Relaxed structures from a DFT study of Ge on Y's site next to Zr on Y's site in Y2O3 (Ia-3); on the Y site with 6 O at 2.25 to 2.33 Å and the Y site with 6 O at 2.28 Å

They can include metastable forms, forms that only their symmetry keeps from distorting, and reference structures, such as a clean host or a free molecule. Many lattices were held, and may come from another functional. Learned potentials proposed many of the starting structures, and made any amorphous part.

A supercell with the defect (1 Ge, 192 O, 126 Y and 1 Zr atoms, charge -2), relaxed in r2SCAN:
320
Lattice="10.6089 10.6089 10.6089 10.6089 -10.6089 -10.6089 -10.6089 10.6089 -10.6089" pbc="T T T"
O 1.373 -1.037 -19.721
Y -0.003 2.66 -18.221
O 1.379 1.05 -17.411
O 3.799 -1.374 -16.954
O 1.495 3.934 -16.958
Y 0.002 0 -15.919
Y 2.652 2.312 -15.916
Y -2.673 2.991 -15.895
O 1.498 -1.38 -14.872
O 3.807 3.929 -14.874
O 4.253 -3.813 -14.533
O 6.321 -1.495 -14.535
O 1.047 1.495 -14.54
O -1.037 3.809 -14.538
O 6.68 -6.348 -14.417
O 3.923 1.046 -14.418
O -3.928 4.264 -14.419
O 6.663 4.271 -14.414
O 1.379 6.346 -14.423
Y 5.306 2.656 -13.606
Y 2.307 0 -13.264
Y 7.585 -0.019 -13.258
Y -2.323 5.295 -13.261
Y 2.999 5.305 -13.263
Y 5.296 -2.656 -12.916
Y 0.005 2.655 -12.918
Y -5.306 7.958 -12.915
Y 5.309 7.953 -12.913
O 6.675 -4.261 -12.108
O 3.922 -1.04 -12.099
O 1.385 4.264 -12.103
O 6.682 6.345 -12.098
O -3.916 6.372 -12.099
O 6.351 1.501 -11.976
O 4.261 3.81 -11.99
O -1.035 6.799 -11.99
O 1.045 9.115 -11.992
O 1.508 1.377 -11.654
O -1.48 3.933 -11.656
O 3.816 6.679 -11.654
O -3.812 9.24 -11.652
O 6.805 9.227 -11.653
O 9.125 -6.688 -11.647
O 6.777 -1.387 -11.645
O 9.12 3.876 -11.644
Y 5.311 -5.302 -10.609
Y 7.972 -2.993 -10.632
Y 2.65 -2.308 -10.606
Y 0.007 0 -10.606
Y 5.298 -0.002 -10.603
Zr 10.569 -0.027 -10.607
Y 7.963 2.282 -10.589
Y 2.652 2.998 -10.61
Y -5.301 5.33 -10.593
Y 0.002 5.312 -10.61
Y 5.309 5.299 -10.611
Y -2.643 7.62 -10.61
Y 7.968 7.598 -10.614
Y -7.959 8.308 -10.612
Y 2.651 8.298 -10.609
Y 0.001 10.609 -10.604
Y 5.306 10.606 -10.608
O 6.805 -6.677 -9.571
O 9.108 -1.341 -9.574
O 3.804 1.374 -9.564
O -3.793 3.948 -9.551
O 6.803 3.914 -9.564
O 1.5 6.678 -9.578
O -1.484 9.236 -9.587
O 9.119 9.227 -9.575
O 9.572 -9.112 -9.235
O 11.648 -6.782 -9.231
O 6.358 -3.804 -9.236
O 4.263 -1.498 -9.228
O 9.535 1.413 -9.209
O -1.024 1.483 -9.223
O 1.038 3.804 -9.234
O 11.65 3.848 -9.203
O -4.239 6.831 -9.216
O 6.357 6.785 -9.239
O -6.35 9.119 -9.23
O 4.271 9.105 -9.246
O 9.237 -4.239 -9.117
O 1.382 -1.049 -9.109
O 11.905 -0.937 -9.137
O 6.665 1.035 -9.1
O 3.93 4.252 -9.127
O 9.237 6.333 -9.126
O -1.37 6.352 -9.115
O 1.382 9.556 -9.125
O -3.935 11.66 -9.125
O 6.689 11.653 -9.119
Y 10.609 -2.634 -8.315
Y 5.301 2.653 -8.299
Y 10.612 7.943 -8.313
Y -0.001 7.966 -8.282
Y 7.615 -5.301 -7.956
Y 12.913 -5.289 -7.963
Y 2.996 -0.004 -7.953
Y 2.304 5.297 -7.959
Y 7.619 5.297 -7.961
Y 12.919 5.288 -7.978
Y -7.614 10.611 -7.957
Y -2.311 10.611 -7.956
Y 2.999 10.602 -7.951
Y 8.311 10.606 -7.962
Y 8.289 -0.004 -7.936
Y -2.987 5.317 -7.949
Y 5.304 -2.664 -7.607
Y 10.628 2.638 -7.648
Y -0.001 2.653 -7.604
Y 5.306 7.943 -7.621
Y -5.304 7.961 -7.606
Y -0.002 13.256 -7.607
O 9.231 -6.342 -6.8
O 6.672 -1.054 -6.785
O 1.378 1.035 -6.795
O 11.982 1.047 -6.776
O 9.237 4.246 -6.808
O -1.376 4.261 -6.792
O 3.94 6.321 -6.824
O 6.709 9.538 -6.83
O -3.949 9.579 -6.801
O 1.379 11.652 -6.848
O 11.645 -3.796 -6.687
O 9.561 -1.499 -6.681
O 4.261 1.492 -6.68
O 6.352 3.803 -6.685
O 1.041 6.748 -6.714
O 11.648 6.793 -6.688
O -1.095 9.122 -6.717
O 9.582 9.115 -6.69
O -6.349 12.107 -6.684
O 4.277 12.087 -6.717
O -4.262 14.426 -6.681
O 6.351 14.42 -6.691
O 3.836 9.209 -6.373
O -1.537 12.007 -6.393
O 9.12 11.989 -6.351
O 1.508 14.55 -6.379
O 6.798 -3.934 -6.346
O 3.808 -1.38 -6.346
O 14.411 -1.373 -6.345
O 9.114 1.374 -6.338
O 1.496 3.914 -6.344
O 12.106 3.92 -6.342
O -3.816 6.689 -6.339
O 6.807 6.67 -6.35
Y 10.604 -5.304 -5.307
Y 13.261 -2.995 -5.306
Y 7.952 -2.316 -5.3
Y 5.301 -0.003 -5.301
Y 10.606 0.004 -5.3
Y 15.909 -0.002 -5.302
Y 2.65 2.306 -5.302
Y 13.259 2.309 -5.296
Y -2.648 3 -5.3
Y 7.962 2.996 -5.308
Y -5.301 5.309 -5.302
Y 0.008 5.323 -5.29
Y 5.3 5.305 -5.309
Y 10.612 5.294 -5.315
Y 2.632 7.615 -5.311
Y 13.258 7.605 -5.312
Y -2.641 8.317 -5.309
Y 7.966 8.294 -5.313
Y -5.306 10.612 -5.306
Y 0.021 10.647 -5.258
Y 5.326 10.596 -5.338
Y 2.621 12.903 -5.299
Y -2.64 13.606 -5.295
Y 0.014 15.875 -5.272
Y 5.3 15.884 -5.286
O 1.237 9.031 -4.573
O 9.114 -3.93 -4.261
O 1.492 -1.377 -4.265
O 12.101 -1.379 -4.262
O 6.798 1.378 -4.264
O 3.816 3.916 -4.263
O 14.419 3.929 -4.255
O -1.489 6.701 -4.266
O 9.119 6.675 -4.263
O -3.818 11.99 -4.253
O 6.814 11.971 -4.265
O 3.797 14.523 -4.253
O 0.86 12.374 -4.126
O 4.268 -3.809 -3.93
O 14.869 -3.808 -3.927
O 6.348 -1.492 -3.926
O 16.958 -1.498 -3.925
O 1.04 1.493 -3.926
O 11.648 1.49 -3.917
O -1.041 3.81 -3.923
O 9.569 3.809 -3.926
O 4.274 6.778 -3.93
O 6.371 9.102 -3.944
O 3.977 11.605 -3.922
O -1.091 14.44 -3.883
O 9.23 -1.047 -3.807
O 3.926 1.039 -3.809
O 14.536 1.042 -3.796
O 6.685 4.259 -3.811
O 1.383 6.32 -3.783
O 11.987 6.342 -3.815
O -1.431 9.6 -3.811
O 9.25 9.559 -3.819
O 1.381 16.965 -3.804
Y 10.608 -2.656 -2.997
Y 5.305 2.654 -2.997
Y 15.916 2.654 -2.996
Y 10.612 7.953 -2.999
Y 0.026 8.052 -3.015
Y 5.228 13.193 -2.921
Y 2.303 0 -2.654
Y 7.611 0.001 -2.651
Y 18.222 -0.002 -2.653
Y -2.295 5.318 -2.658
Y 3 5.308 -2.655
Y 8.299 5.305 -2.651
Y 13.605 5.303 -2.651
Y 7.635 10.611 -2.653
Y 12.916 -0.002 -2.648
Y -2.297 15.891 -2.645
Y 3.011 15.909 -2.643
Y 0.001 2.657 -2.305
Y 10.608 2.652 -2.303
Y 5.31 7.955 -2.327
Ge 2.925 11.08 -2.312
Y 0.041 13.164 -2.275
O 3.925 -1.029 -1.496
O 14.538 -1.046 -1.498
O 9.23 1.043 -1.499
O 1.384 4.254 -1.486
O 11.985 4.265 -1.496
O 6.679 6.338 -1.488
O 3.952 9.507 -1.519
O 9.273 11.646 -1.495
O 1.405 14.821 -1.522
O 6.347 1.494 -1.381
O 16.959 1.495 -1.378
O 4.267 3.807 -1.371
O 14.873 3.814 -1.377
O -1.072 6.76 -1.395
O 9.56 6.804 -1.379
O 11.656 9.111 -1.379
O -1.387 11.501 -1.404
O 6.464 12.13 -1.384
O 4.332 14.547 -1.38
O -1.032 17.387 -1.38
O 1.038 19.729 -1.381
O 0.713 9.033 -1.115
O 6.798 9.243 -1.062
O 1.495 1.378 -1.04
O 12.103 1.381 -1.043
O 9.114 3.928 -1.043
O 3.785 6.69 -1.038
O 14.416 6.682 -1.039
O 3.813 17.328 -1.039
O 1.08 12.133 -0.472
Y 2.596 8.351 -0.056
Y 5.218 10.72 -0.096
Y 2.734 13.529 -0.062
Y 0.001 0 -0.002
Y 5.303 0.003 0
Y 7.954 2.31 0.001
Y 18.569 2.311 -0.002
Y 2.65 3.002 0.003
Y 13.26 2.998 0.002
Y 0.006 5.329 -0.02
Y 5.29 5.321 0.003
Y 10.602 5.308 0.003
Y 7.94 7.634 -0.007
Y 7.976 12.928 0.013
Y 0.029 15.864 -0.01
O 3.807 1.38 1.044
O 14.421 1.375 1.026
O 6.794 3.934 1.043
O 12.096 6.686 1.038
O 9.121 9.232 1.043
O 1.496 17.296 1.03
O 1.502 6.714 1.052
O 3.829 12.011 1.155
O 9.567 1.5 1.362
O 11.646 3.814 1.367
O 6.342 6.808 1.375
O 4.189 9.132 1.36
O 3.923 4.264 1.499
O 14.538 4.265 1.489
O 9.225 6.35 1.492
O 6.688 11.679 1.489
O 3.942 14.872 1.491
Y 15.91 2.649 2.305
Y 5.308 2.657 2.308
Y 10.604 7.952 2.314
Y 5.318 13.267 2.328
Y 8.284 10.613 2.637
Y 7.612 5.311 2.657
Y 12.915 5.306 2.652
Y 2.984 10.628 2.652
Y 5.281 7.982 2.964
O 9.233 4.277 3.826
O 14.536 6.346 3.81
O 3.924 6.358 3.805
O 6.671 9.567 3.805
O 3.928 16.957 3.814
O 11.646 6.797 3.934
O 9.558 9.115 3.925
O 6.358 14.431 3.943
O 4.267 12.11 3.962
O 6.786 6.692 4.252
O 9.11 11.985 4.261
Y 5.307 5.311 5.3
Y 13.259 7.605 5.306
Y 7.953 8.295 5.299
Y 10.603 10.605 5.301
O 9.116 6.684 6.346
O 6.8 11.985 6.349
O 9.23 9.567 6.797
Y 10.606 7.949 7.61
O 9.233 11.65 9.113

A supercell with the defect (1 Ge, 192 O and 127 Y atoms, charge +1), relaxed in r2SCAN:
320
Lattice="10.6089 10.6089 10.6089 10.6089 -10.6089 -10.6089 -10.6089 10.6089 -10.6089" pbc="T T T"
O 1.377 -1.031 -19.692
Y 0.008 2.642 -18.228
O 1.383 1.044 -17.398
O 3.815 -1.38 -16.966
O 1.496 3.927 -16.969
Y 0 0 -15.911
Y 2.652 2.311 -15.909
Y -2.647 2.993 -15.915
O 1.495 -1.377 -14.873
O 3.811 3.931 -14.871
O 4.26 -3.811 -14.535
O 6.347 -1.494 -14.537
O 1.042 1.495 -14.533
O -1.043 3.812 -14.537
O 6.674 -6.346 -14.42
O 3.926 1.042 -14.422
O -3.928 4.26 -14.421
O 6.681 4.259 -14.425
O 1.376 6.35 -14.421
Y 5.304 2.652 -13.606
Y 2.308 0 -13.261
Y 7.614 0 -13.261
Y -2.308 5.304 -13.264
Y 2.997 5.307 -13.26
Y 5.304 -2.652 -12.916
Y 0 2.653 -12.916
Y -5.314 7.939 -12.933
Y 5.309 7.959 -12.92
O 6.681 -4.259 -12.098
O 3.926 -1.043 -12.1
O 1.377 4.264 -12.104
O 6.674 6.346 -12.102
O -3.938 6.362 -12.122
O 6.347 1.494 -11.986
O 4.26 3.811 -11.987
O -1.055 6.807 -11.988
O 1.042 9.118 -11.988
O 9.126 -6.691 -11.668
O 6.801 -1.379 -11.651
O -1.497 3.93 -11.653
O 3.812 6.685 -11.652
O -3.89 9.237 -11.659
O 6.811 9.234 -11.655
O 1.495 1.377 -11.649
O 9.116 3.921 -11.648
Y 5.307 -5.308 -10.611
Y 7.962 -3.001 -10.612
Y 2.652 -2.311 -10.613
Y 0 0 -10.611
Y 5.308 -0.001 -10.611
Y 7.956 2.307 -10.607
Y 2.652 2.998 -10.61
Y -5.306 5.307 -10.607
Y -0.003 5.308 -10.613
Y 5.303 5.302 -10.609
Y 10.603 5.302 -10.606
Y -2.663 7.62 -10.612
Y 7.951 7.607 -10.61
Y -8.004 8.274 -10.586
Y 2.655 8.305 -10.612
O 6.808 -6.687 -9.572
O 9.113 -1.382 -9.563
O 3.815 1.381 -9.556
O -3.815 3.931 -9.571
O 6.794 3.922 -9.559
O 1.49 6.688 -9.571
O -1.508 9.237 -9.579
O 9.124 9.236 -9.581
O 9.604 -9.132 -9.253
O 11.676 -6.846 -9.266
O -6.344 9.123 -9.274
O 6.349 -3.811 -9.227
O 4.264 -1.497 -9.229
O -1.046 1.495 -9.229
O 9.561 1.487 -9.222
O 1.039 3.815 -9.239
O 11.648 3.804 -9.233
O -4.263 6.801 -9.239
O 6.348 6.797 -9.229
O 4.265 9.119 -9.232
O 9.239 -4.279 -9.127
O 11.986 -1.05 -9.114
O 1.383 -1.044 -9.125
O 6.68 1.04 -9.109
O 3.928 4.258 -9.111
O 9.23 6.349 -9.113
O -1.387 6.355 -9.123
O 1.372 9.57 -9.116
O -3.954 11.644 -9.131
O 6.697 11.654 -9.12
Y 10.607 -2.66 -8.307
Y 5.305 2.65 -8.291
Y -0.004 7.959 -8.305
Y 10.606 7.952 -8.29
Y 7.619 -5.31 -7.962
Y 12.917 -5.313 -7.967
Y 2.993 0.003 -7.972
Y 8.297 -0.001 -7.957
Y -2.998 5.306 -7.959
Y 2.311 5.315 -7.969
Y 7.611 5.303 -7.954
Y -2.312 10.61 -7.957
Y 2.996 10.611 -7.958
Y 8.31 10.61 -7.962
Y 12.92 5.294 -7.945
Y -7.616 10.606 -7.942
Y 5.303 -2.66 -7.62
Y -0.003 2.657 -7.624
Y 10.605 2.65 -7.609
Y -5.304 7.96 -7.622
Y 5.305 7.959 -7.612
Y -0.002 13.269 -7.607
O 9.236 -6.353 -6.804
O 6.655 -1.034 -6.783
O 1.377 1.031 -6.83
O 11.981 1.039 -6.797
O -1.379 4.259 -6.801
O 9.222 4.254 -6.79
O 3.928 6.345 -6.795
O -3.93 9.57 -6.805
O 6.686 9.568 -6.802
O 1.377 11.659 -6.8
O 11.653 -3.816 -6.69
O 9.553 -1.501 -6.683
O 6.347 3.809 -6.675
O 1.039 6.805 -6.681
O 11.648 6.794 -6.675
O -1.048 9.122 -6.691
O 9.563 9.114 -6.684
O -6.345 12.106 -6.684
O 4.262 12.105 -6.685
O -4.26 14.421 -6.687
O 6.351 14.418 -6.685
O 4.266 1.486 -6.639
O 6.793 -3.927 -6.352
O 1.499 3.942 -6.373
O -3.815 6.687 -6.354
O -1.496 11.991 -6.35
O 9.12 11.987 -6.357
O 3.779 -1.372 -6.34
O 14.426 -1.38 -6.343
O 9.102 1.372 -6.335
O 12.099 3.921 -6.342
O 6.794 6.678 -6.342
O 3.809 9.23 -6.347
O 1.492 14.552 -6.338
Y 10.611 -5.306 -5.308
Y 13.259 -2.998 -5.308
Y 7.956 -2.314 -5.304
Y 5.287 -0.032 -5.314
Y 10.607 -0.002 -5.303
Y 0.006 0.074 -5.276
Y 2.606 2.335 -5.327
Y 13.264 2.304 -5.302
Y -2.658 3.002 -5.304
Y 7.946 2.989 -5.301
Y -5.306 5.307 -5.305
Y -0.006 5.307 -5.308
Y 5.303 5.302 -5.306
Y 10.606 5.301 -5.3
Y 2.651 7.611 -5.304
Y 13.261 7.611 -5.304
Y -2.653 8.303 -5.307
Y 7.954 8.301 -5.304
Y -5.301 10.61 -5.302
Y 0 10.609 -5.306
Y 5.305 10.611 -5.307
Y 2.65 12.919 -5.305
Y -2.647 13.61 -5.301
Y 5.312 15.898 -5.308
O 9.113 -3.926 -4.265
O 12.096 -1.379 -4.263
O 6.719 1.372 -4.255
O 3.817 3.892 -4.251
O 14.42 3.924 -4.262
O -1.493 6.688 -4.265
O 9.112 6.679 -4.261
O 1.492 9.227 -4.261
O -3.808 11.988 -4.263
O 6.798 11.988 -4.262
O 3.802 14.544 -4.258
O 0.921 1.682 -4.11
O 4.275 -3.819 -3.931
O 14.872 -3.804 -3.932
O 6.328 -1.499 -3.926
O 16.986 -1.49 -3.921
O 1.761 -1.107 -3.853
O 11.651 1.491 -3.925
O -1.071 3.836 -3.92
O 9.554 3.803 -3.925
O 4.255 6.779 -3.923
O 6.341 9.113 -3.928
O 1.042 12.101 -3.928
O -1.031 14.43 -3.927
O 9.213 -1.039 -3.807
O 14.541 1.039 -3.809
O 6.671 4.247 -3.791
O 1.375 6.333 -3.801
O 11.987 6.346 -3.81
O -1.377 9.567 -3.813
O 9.229 9.566 -3.812
O 3.926 11.655 -3.811
O 1.393 17.047 -3.804
O 3.752 0.949 -3.669
Y 10.607 -2.65 -2.997
Y 15.918 2.65 -2.993
Y 5.295 2.67 -2.98
Y -0.001 7.958 -2.996
Y 10.609 7.956 -2.998
Y 5.302 13.261 -2.994
Ge 2.573 0 -2.652
Y 7.591 0 -2.652
Y 12.917 0 -2.652
Y 18.241 0 -2.652
Y -2.312 5.306 -2.651
Y 2.993 5.298 -2.655
Y 13.606 5.302 -2.653
Y 2.307 10.609 -2.652
Y 7.611 10.609 -2.652
Y -2.312 15.912 -2.654
Y 8.301 5.305 -2.649
Y 2.993 15.919 -2.65
Y 0.009 2.632 -2.392
Y 10.607 2.65 -2.308
Y 5.302 7.957 -2.31
Y -0.001 13.26 -2.308
O 3.751 -0.949 -1.635
O 14.541 -1.04 -1.495
O 9.213 1.039 -1.498
O 1.761 1.107 -1.451
O 1.393 4.171 -1.501
O 11.985 4.26 -1.493
O 6.681 6.349 -1.493
O 3.925 9.562 -1.493
O -1.377 11.651 -1.492
O 9.229 11.652 -1.493
O 1.375 14.885 -1.503
O 6.329 1.499 -1.379
O 16.986 1.49 -1.383
O 4.275 3.818 -1.373
O 14.872 3.803 -1.373
O -1.031 6.787 -1.378
O 9.567 6.797 -1.377
O 1.042 9.117 -1.377
O 11.651 9.114 -1.38
O 6.341 12.105 -1.376
O 4.255 14.439 -1.381
O -1.071 17.382 -1.385
O 0.919 19.535 -1.193
O 3.817 17.326 -1.054
O 12.097 1.379 -1.041
O 9.113 3.926 -1.039
O 3.803 6.674 -1.047
O 14.421 6.678 -1.042
O 6.798 9.23 -1.043
O 1.493 11.991 -1.043
Y 5.287 0.032 0.01
Y 10.607 0.002 -0.001
Y 15.922 0.002 -0.003
Y 7.956 2.314 -0.001
Y 18.593 2.306 -0.005
Y 2.697 2.979 -0.027
Y 13.259 2.998 0.004
Y 0.003 5.278 -0.013
Y 5.312 5.32 0.003
Y 10.611 5.306 0.003
Y 7.962 7.616 0.002
Y 2.65 8.299 0
Y 0 10.609 0.002
Y 5.305 10.606 0.002
Y 7.954 12.917 0
Y 2.651 13.607 0
Y 0.005 21.143 -0.028
O 3.779 1.372 1.035
O 14.426 1.38 1.039
O 6.793 3.927 1.048
O 1.492 6.665 1.033
O 3.809 11.988 1.042
O 12.105 6.682 1.055
O 9.12 9.231 1.052
O 1.499 17.276 1.068
O 9.553 1.501 1.379
O 11.653 3.815 1.385
O 6.351 6.8 1.38
O 4.262 9.113 1.38
O 3.911 4.236 1.455
O 14.538 4.273 1.508
O 9.236 6.352 1.5
O 6.686 11.651 1.497
O 3.928 14.873 1.49
Y 15.92 2.649 2.303
Y 5.303 2.66 2.316
Y 10.617 7.967 2.314
Y 5.305 13.259 2.307
Y 7.619 5.31 2.657
Y 12.917 5.313 2.662
Y 2.996 10.607 2.654
Y 8.31 10.607 2.658
Y 5.311 7.96 3.002
O 9.238 4.279 3.823
O 3.929 6.336 3.797
O 14.52 6.373 3.849
O 6.697 9.564 3.815
O 3.928 16.96 3.806
O 9.605 9.131 3.949
O 4.265 12.099 3.928
O 6.348 14.421 3.924
O 11.676 6.846 3.961
O 6.808 6.687 4.268
O 9.125 11.982 4.276
Y 5.307 5.308 5.306
Y 10.611 5.33 5.317
Y 13.306 7.63 5.332
Y 7.984 8.303 5.31
Y 5.313 10.607 5.307
O 6.811 11.984 6.35
O 9.126 6.691 6.363
O 9.287 9.569 6.804
Y 10.617 7.977 7.697
O 9.287 11.648 9.109
